Crystal; Space group; System; Theory; Remark; Result
WP2; Cmc21; C substituting for P (5-fold site), 6.25% C; MVS; -; density of states within about 0.4 eV of the Fermi level 0.189 states/eV per atom
Cu7In6; R-3m; zinc substituting for indium (16-fold site), substitution level 1/24; r2SCAN+SOC; doubtful: it includes the strain energy of another functional's geometry; substitution energy -0.23 eV
LiCoC4O4; P-43m; boron substituting for carbon, doped with 25% boron; TASK; -; "net spin moment of the cell 1.001 μB; largest spin moment on one atom 0.640 μB"
V2MoCr(110) surface; Fm-3m; 8.4 Å slab; r2SCAN+rVV10; -; work function 4.82 eV
ZrSn3S7Te; P3m1; neutral vacancy on the tin sublattice (site 1 of 3), supercell size: 36 atoms, reference: pure elements; HSE06+D3(BJ); doubtful: it includes the strain energy of another functional's geometry; defect formation energy 0.83 eV
tetragonal PtS; -; rhodium substituting for platinum, substitution level 1/16; mBEEF; doubtful: it includes the strain energy of another functional's geometry; substitution energy 0.28 eV
CmO2(311) surface; Fm-3m; 9.7 Å slab; r2SCAN; doubtful; "density of states within about 0.2 eV of the Fermi level 0.549 states/eV per atom; spin polarisation near the Fermi level 100 %"
BaAg2SiSTe3; P1; neutral sulfur-on-silicon antisite defect, supercell size: 32 atoms, reference: pure elements; PBEsol; -; defect formation energy 2.05 eV